Calculated properties

1. RbIO2F2 in Pca21, neutral F vacancy (3-fold site), 24-atom cell: r2SCAN+D3(BJ)-ATM total magnetic moment per cell 1 Bohr magnetons, largest atomic spin magnetic moment 0.162 Bohr magnetons
2. AlSr3Zn3 in P-1, no. 2, neutral Vac_Zn (next to 2 Zn), 28-atom cell: rev-vdW-DF2 near-Fermi-level density of states (DOS, window half-width ≈ 0.4 eV) 0.723 states/eV per atom
3. CsRbHgSn in Amm2, neutral Hg interstitial, 32-atom cell: DFT-HSE06 calculated max. energy gap near EF 0.742 eV, calculated E_gap (HOMO-LUMO) 0.742 eV
4. Fe2Co2Pt in R3m, neutral Fe-on-Pt antisite, 35-atom cell, from the pure elements: DFT-PBEsol formation energy E_f -0.2 eV
5. GaInN3Sc in P-3m1, no. 164, Ti_Sc, 1 in 8: PET-OMat-S (machine-learned potential) substitution energy 0.9 eV
6. AgSe4Te in P2/c, no. 13: DFT-r2SCAN (remark: doubtful: it includes the strain energy of another functional's geometry) E_f 0.1 eV/atom
7. MgPb3S4 in R-3m, no. 166, neutral Vac_S (next to 6 Pb), 32-atom cell, from the pure elements: DFT (LDA) (remark: doubtful: it includes the strain energy of another functional's geometry) formation energy E_f 2.4 eV
8. ordered Sn1.5Ge2.5C in Imm2, no. 44, (1 0 0) surface plane, 7.7 Å film: DFT-PBEsol calculated band-gap energy 0.0 eV